First-principles data

[RPBE] grain-boundary self-diffusion of Cu along the Σ5 (210)[001] STGB in fcc Cu (remark: the same calculation in r2SCAN missed its lab check): Q = E_f + E_m along [001] (E_f = 0 if no defect must form) = 0.61 eV, Q = E_f + E_m along [1-20] (E_f = 0 if no defect must form) = 0.64 eV, minimum activation energy over directions, referenced to bulk diffusion = -1.08 eV
[LAK on r2SCAN geometries] amorphous In-Zn oxide (In:Zn = 1:2), O atom (bonded to 3 In and 1 Zn; 3.21 Å from the defect) at an O vacancy holding two H (charge 0; as two H on metals; the missing O was bonded to 4 In; nearest metals In at 2.3 Å, In at 2.6 Å, In at 2.6 Å, In at 2.8 Å and Zn at 3.0 Å) (remark: such values missed their lab check; a learned potential made the glass): NQCC C_Q for ¹⁷O = 2.44 MHz
[harmonic transition-state theory on optB88-vdW//rev-vdW-DF2] the reaction Rh(EtCp)(cod)* → Rh(cyclo[C(CHCH3)CHCHCHCH])(cod)* + H* on Rh(111), cod: 1,5-cyclooctadiene (remark: the same calculation in rev-vdW-DF2 missed its lab check on barriers): log10 of the rate constant of the forward reaction in s⁻¹ at 200 °C = 8.8, log10 of the rate constant of the forward reaction in s⁻¹ at 300 °C = 9.5, log10 of the rate constant of the forward reaction in s⁻¹ at 400 °C = 10.0, log10 of the reverse rate constant in s⁻¹ at 300 °C, per site at unit coverages = -5.9, log10 of the reactive sticking probability at 300 °C = 0.0
[ωB97M-V//ωB97X-D3(BJ)] the gas-phase dissociation HfCpF⁻ → HfF⁻ + Cp (remark: not checked against measurements): fragmentation energy at 0 K = 4.80 eV
[r2SCAN+rVV10] clean (110) surface of RuAl, surface Ru atom (bonded to 6 Al and 4 Ru, and to C of the adsorbate; 0.1 Å above the adsorbate-free surface's top heavy atom; one of 2 alike) beside intact adsorbed CH2, adsorbed at a surface density of 1.00 × 10¹⁴ per cm²: shortest Ru-Al bond distance = 2.59 Å, d_max(Ru–Al) = 2.67 Å, shortest Ru–Ru bond = 2.92 Å, d_max(Ru–Ru) = 3.03 Å, ruthenium–carbon bond distance to the adsorbate = 2.09 Å
[transition-state theory on optB88-vdW//r2SCAN+rVV10 (no better than guessing on published processes)] pristine TiN(100) against an amorphous SiO2 surface carrying 4.1 OH groups per nm², initial uptake of WF6 after the inhibitor aniline (100 Pa; a layer with a one-molecule gap in each cell wherever it stays), under 10 Pa of precursor (remark: r2SCAN+rVV10 missed its lab check on sticking probabilities; first steps on ideal surfaces, not a film's selectivity; one patch of a glass that a learned potential made; the slab has a lower form; this approach missed its lab check on selectivity; uptake on TiN(100) is rough): base-10 logarithm of the TiN(100)-to-SiO2 uptake rate ratio at 250 °C = 6.2, base-10 logarithm of the TiN(100)-to-SiO2 uptake rate ratio at 400 °C = 5.5, base-10 logarithm of the TiN(100)-to-SiO2 uptake rate ratio at 550 °C = 4.8
[ωB97M-V with measured sublimation enthalpies and rev-vdW-DF2's formation energy of the solid] reaction NiCp(NO)(g) + 2 SiH3CH3(g) → NiSi2(s) + 1/3 CpH(g) + 2/3 C2H2(g) + HCN(g) + CO(g) + 10/3 H2(g) + 2 CH3(g) (remark: this method missed its lab check): enthalpy of reaction at 298 K = 2.44 eV
[DFT-LDA] Zn and Zr co-doped wurtzite AlN (8.33% and 8.33% of cation sites, respectively), (0001) film, +3% biaxial strain, one Al40Zn4Zr4N48 SQS, single-domain (remark: the same calculation in r2SCAN+rVV10 missed its lab check): piezoelectric modulus d33,f of a laterally clamped film along the surface normal = 12.74 pm/V
[binary-encounter-Bethe (BEB) theory on Hartree-Fock orbitals with an ωB97M-V threshold] gaseous Hf(OMe)4, name: tetramethoxohafnium (remark: not checked against measurements; Hartree-Fock's electronic state may differ from DFT's): ionization rate constant K_iz for Maxwellian electrons at T_e = 2 eV = 4.4e-16 m³/s, ionization rate constant K_iz for Maxwellian electrons at T_e = 3 eV = 3.6e-15 m³/s, ionization rate constant K_iz for Maxwellian electrons at T_e = 5 eV = 2.4e-14 m³/s, ionization rate constant K_iz for Maxwellian electrons at T_e = 10 eV = 1.3e-13 m³/s
[r2SCAN+rVV10//rev-vdW-DF2] RuO2* → RuO* + O* on Ru(0001) precovered with 3.9 CO/nm², simulation cell of 1.02 nm² in the surface plane (remark: this method puts whole depositions too far uphill): ΔE of reaction with adsorbates at infinite separation = -0.67 eV
[scalar-relativistic r2SCAN] an isolated pair of neutral P and Hf atoms, lowest electronic state found, the interaction energy over the bare nuclei's repulsion (remark: not checked against measurements; lacks spin-orbit coupling, which matters here): screening function Φ(R = 1.5 Å) = 0.00109, screening function Φ(R = 1.6 Å) = 0.000593, screening function Φ(R = 1.8 Å) = -9.6e-05, screening function Φ(R = 2 Å) = -0.000441
[r2SCAN + T-matrix and Boltzmann transport] beta-gallium sesquioxide, Au substituting for Ga, Ga_oct site, charge state +2, scattering by free carriers not included, isotropic average (remark: this method missed its lab check on dopants that give free carriers; the defect's scattering is probably a little low): critical defect concentration for a 10% drop in κ_L at room temperature = 5.3e+19 cm^-3, critical defect concentration for a 50% drop in κ_L at room temperature = 7.7e+20 cm^-3
[r²SCAN] amorphous InGaZnO4, O atom (bonded to 1 In and 2 Ga; 3.20 Å from the defect) at an O vacancy (charge 0; the missing O was bonded to 3 In and 1 Ga; nearest metals Ga at 1.4 Å, In at 1.9 Å, In at 2.2 Å, In at 2.6 Å and Ga at 3.4 Å) (remark: not checked against measurements; a learned potential made the glass; with the core hole its sign may differ): ΔE_B(O 1s, initial state) with respect to the pristine-film O average = 0.24 eV, initial-state contribution to the O 1s binding energy shift, referenced to the same atom with no defect present = 0.00 eV
[GGA-PBEsol] amorphous SiO2 with 4.1 OH/nm², band of the antisymmetric deformation of CH3 bonded to O (4 modes per cell) at the reacting site after the step O-H* + Si(nPr)(OMe)3 → O-Si(nPr)(OMe)2* + MeOH, lateral cell size 1.5 nm² (remark: such values missed their lab check in r2SCAN+rVV10; one small patch, and a learned potential made the glass; the product may have lower forms): intensity-weighted ⟨ν̃_harm⟩ = 1430 cm⁻¹
[r2SCAN+rVV10] w-GaN:B with B at 12.5% of cation sites, unstressed, one Ga42B6N48 SQS, uniform polarity inversion across the flat-layer hexagonal state (remark: not checked against measurements): polarization reversal barrier = 414.8 meV per formula unit, relative energy of the reversed state (initial state = 0, dopants not redistributed) = 1.1 meV per formula unit
[ωB97X-D3(BJ)] gaseous Cu(allyl)2, name: bis(allyl)copper: net atomic charge of copper in the Hirshfeld scheme = 0.46 e, Hirshfeld charge on each allyl ligand = -0.23 e, unpaired spin population on copper from Hirshfeld analysis = 0.24, lowest Hirshfeld spin population on one allyl ligand = 0.37, highest Hirshfeld spin population on one allyl ligand = 0.39